Calculated properties

U2SiB (Pmn2_1, #31) by r²SCAN => maximum magnetic moment on an individual atom 1.19 μB, saturation magnetization 0.00 T, absolute DOS spin polarization at EF 0.0 %, energy by which FM order is favored over the best competing order -11 meV per magnetic atom
strontium nickel oxide (Sr6Ni2O9) (I4/m, #87) by r2SCAN+U => maximum magnetic moment on an individual atom 1.87 μB, saturation magnetization 0.00 T, energy by which FM order is favored over the best competing order -5 meV per magnetic atom
Gd3IrAuIn (P3m1) by r²SCAN => maximum magnetic moment on an individual atom 7.16 μB, saturation magnetization 0.00 T, absolute DOS spin polarization at EF 0.0 %, energy by which FM order is favored over the best competing order -4 meV per magnetic atom
bismuth manganese sulfide (Bi4MnS7) (C2/m, #12) by PBE => maximum magnetic moment on an individual atom 4.11 μB, saturation magnetization 0.00 T, energy by which FM order is favored over the best competing order -31 meV per magnetic atom
yttrium chromium sulfide (YCrS3) (Pnma, #62) by r²SCAN (remark: the magnetic order is undecided) => maximum magnetic moment on an individual atom 2.73 μB, saturation magnetization 0.37 T, energy by which FM order is favored over the best competing order 0.1 meV per magnetic atom
rubidium copper manganese chloride (Rb2CuMnCl6) (Cmcm, #63) by r2SCAN+U+rVV10 => maximum magnetic moment on an individual atom 4.34 μB, saturation magnetization 0.20 T, absolute DOS spin polarization at EF 100 %, energy by which FM order is favored over the best competing order 75 meV per magnetic atom
LiVSe2 (P-3m1) by r²SCAN => maximum magnetic moment on an individual atom 1.85 μB, saturation magnetization 0.31 T, absolute DOS spin polarization at EF 100 %, energy by which FM order is favored over the best competing order 2 meV per magnetic atom
barium calcium iron oxide (Ba2Ca2Fe4O9) (P4/mmm, #123) by r²SCAN => maximum magnetic moment on an individual atom 3.55 μB, saturation magnetization 0.00 T, energy by which FM order is favored over the best competing order -146 meV per magnetic atom